* Cu (space group Fm-3m), ordered alloy with Li on 1 of 16 Cu sites, neutral Cu15Li cell of symmetry Im-3m, in tension along [110], other stresses relaxed: DFT-r2SCAN transverse strain (perpendicular to the load and to [001], at 8.8% tensile strain) 2.3 %, transverse strain (perpendicular to the load and to [001], at 10% tensile strain) 2.9 %
* zirconium carbide (ZrC) (space group #225), stretched along [100], otherwise unconstrained: DFT-r2SCAN transverse strain (perpendicular to the load and to [010], at 1% tensile strain) -0.2 %, transverse strain (perpendicular to the load and to [010], at 2.5% tensile strain) -0.5 %, transverse strain (perpendicular to the load and to [010], at 5% tensile strain) -0.9 %, transverse strain (perpendicular to the load and to [010], at 7.5% tensile strain) -1.2 %
* V (space group Im-3m), in tension along [111], other stresses relaxed: DFT-r2SCAN (remark: past the first instability in r2SCAN) transverse strain (perpendicular to the load and to [1-10], at 42.5% tensile strain) -10.5 %
* cobalt (Co) (space group #194), constant hydrostatic P = 8 GPa, tension ∥ [0001], other σ_ij relaxed, σ and ε referenced to the state under P alone: DFT-PBEsol (remark: past the first instability in PBEsol) transverse strain (along [2-1-10], at 27.5% tensile strain) -3.5 %, transverse strain (along [2-1-10], at 30% tensile strain) -3.7 %, transverse strain (along [2-1-10], at 32.5% tensile strain) -3.9 %, transverse strain (along [2-1-10], at 35% tensile strain) -4.0 %, transverse strain (along [2-1-10], at 37.5% tensile strain) -4.1 %
* zirconia (ZrO2) (space group #29), polar orthorhombic phase (b < c < a), tension in the [001] direction, other stresses zero: DFT-r2SCAN transverse strain (along [100], at 1% tensile strain) -0.2 %, transverse strain (along [100], at 2.5% tensile strain) -0.4 %, transverse strain (along [100], at 5% tensile strain) -0.8 %, transverse strain (along [100], at 6.2% tensile strain) -0.9 %, transverse strain (along [100], at 7.5% tensile strain) -0.9 %, transverse strain (along [100], at 7.9% tensile strain) -1.0 %
* TaN (space group P-62m), ε-phase structure, in tension along [2-1-10], other stresses relaxed: DFT-r2SCAN transverse strain (perpendicular to the load and to [0001], at 20.9% tensile strain) -5.4 %, transverse strain (perpendicular to the load and to [0001], at 21.2% tensile strain) -5.5 %, transverse strain (perpendicular to the load and to [0001], at 22.5% tensile strain) -5.7 %
* aluminum antimonide (AlSb) (space group #216), stretched along [110], otherwise unconstrained: DFT-r2SCAN transverse strain (along [001], at 15% tensile strain) -7.7 %, transverse strain (along [001], at 17.5% tensile strain) -9.2 %, transverse strain (along [001], at 20% tensile strain) -10.7 %, transverse strain (along [001], at 22.5% tensile strain) -12.8 %, transverse strain (along [001], at 25% tensile strain) -15.3 %, transverse strain (along [001], at 27.5% tensile strain) -18.1 %